DFT results

a dielectric-dependent hybrid + spin-orbit coupling gives the Pb0.5Sr0.5ZrO3/PbSnO3 interface (substrate: PbSnO3(001)) (remark: this method failed a lab check: barrier for electrons) a conduction band lineup (PbSnO3 measured from Pb0.5Sr0.5ZrO3) of -1.512 eV.
r2SCAN predicts that largely disordered LuNb on amorphous HfO2 with 2 O/nm² between them (remark: a learned potential made the glass; this method failed its lab check) has an effective workfunction Φ_eff of 3.441 eV.
r2SCAN+rVV10 with HSE06 band edges gives the CrSb (0001) (P63/mmc)/AgGaTe2 (110) (I-42d) interface (remark: this method failed a lab check: a barrier's change between two metals on one substrate) an n-type Schottky barrier height of 0.60 eV and a p-type Schottky barrier height of 0.45 eV.
r2SCAN+rVV10 gives W(110) on SrO(110) (rock salt structure) a separation between the metal and substrate slabs of 2.30 angstrom.
HSE06 + spin-orbit coupling predicts that the Sn0.09375Ge0.90625/AlSb0.375P0.625 interface (substrate: Ge(110)) (remark: this method failed a lab check: barrier for electrons) has a conduction band lineup (AlSb0.375P0.625 measured from Sn0.09375Ge0.90625) of -0.088 eV.
r2SCAN gives the a-HfSiO4–largely disordered Sc3Pt interface, interfacial oxygen 2 nm⁻² (remark: a learned potential made the glass; this method failed its lab check) an effective workfunction Φ_eff of 3.563 eV.
r2SCAN+rVV10 predicts that two-layer GaGeSe has an interlayer normal stiffness of 41.9 GPa/nm, an in-plane interlayer spring constant per unit area (k_∥) of 12.3 GPa/nm and an interlayer gap between outermost atomic planes of 3.263 angstrom.
r2SCAN+rVV10 predicts that InGaAs2 (112) (P-4m2) [zincblende (110)] with a NbB (010) (Cmcm) overlayer has a shortest distance across the interface of 2.43 angstrom and an interfacial dipole shift of -0.71 eV.
r2SCAN+rVV10 gives CaSe (100) (Fm-3m) with a SiC (110) (F-43m) overlayer a work of separation per unit area of 0.64 J/m², a shortest distance across the interface of 2.55 angstrom and an interfacial dipole shift of 1.48 eV.
r2SCAN+rVV10 with HSE06 band edges predicts that the CuAl (11-2) (C2/m)/AlSb (110) (F-43m) interface (remark: this method failed a lab check: a barrier's change between two metals on one substrate) has an n-type Schottky barrier height of 0.97 eV and a p-type Schottky barrier height of 0.59 eV.
r2SCAN gives crystalline Al3W on amorphous HfO2 (remark: a learned potential made the glass; this method failed its lab check) an effective workfunction Φ_eff of 3.786 eV.
r2SCAN+rVV10 with HSE06 band edges gives Fm-3m CaO(100) on P21/c La2SiO5(100) a valence band lineup (CaO measured from La2SiO5) of 0.61 eV and a conduction band lineup (CaO measured from La2SiO5) of -0.32 eV.